First-principles data

At the r²SCAN level, ordered In$_{0.4}$Al$_{0.6}$P (R3m) (+0.75% (10$\bar{1}$0) biaxial strain) shows a conduction-band effective mass of 0.36 m₀.
According to revTPSS, ordered ZnSe$_{0.5}$Te$_{0.5}$ (Cm) has a conduction-band effective mass of 0.11 m₀.
At the r2SCAN+D3(BJ) level, CSe$_{2}$ (carbon diselenide) (P4$_{2}$/mnm) (remark: doubtful) shows a conduction-band effective mass of 1.13 m₀.
According to r2SCAN+rVV10, Pb$_{5}$GeO$_{8}$ (P$\bar{1}$) (+2% (001) biaxial strain) (remark: doubtful) has a conduction-band effective mass of 1.40 m₀.